Calculated properties

Formula & Space group & System & Functional & Result \\
\hline
tetragonal Ti$_4$RhCu$_3$ & P4mm & - & revTPSS & density of states within about 0.2 eV of the Fermi energy 0.653 states/eV per atom \\
rhombohedral Cd$_4$HgS$_4$Se & R3m & - & DFT (r2SCAN) & calculated lowest direct bandgap 0.816 eV \\
FeSi-type ruthenium monosilicide & P2$_1$3 & under uniaxial strain of +3% in the [001] direction & hybrid DFT (HSE06) & volume per atom 13 Å³/atom \\
In4P3Sb & Amm2 & +1.5% biaxial strain in the (100) plane & DFT (r2SCAN) & lowest zone-centre optic mode frequency (negative when imaginary) 39.53 1/cm \\